CrOBr bilayer | r2SCAN+rVV10 (remark: this method failed a lab check: normal stiffness) | layer-breathing force constant per unit area (K_z) 47.7 GPa/nm
P-3m1 MgBr2(0001) on F-43m AlAs(110) | r2SCAN+rVV10 with HSE06 band edges | VBO (MgBr₂ − AlAs) -2.16 eV | CBO (MgBr₂ − AlAs) 1.32 eV
rhombohedral Ni₃S₂(101̄1)/rhombohedral Bi₄Te₃(101̄1) junction, lattice match 2 | r2SCAN+rVV10 | shortest distance across the interface 2.53 angstrom | interface dipole (ID) 0.163 eV
Fm-3m PaAs(100) on Fm-3m Ag(100) | r2SCAN+rVV10 | work per unit area to separate the interface into two free surfaces 1.63 J/m² | shortest distance across the interface 3.10 angstrom | V_CPD -1.03 eV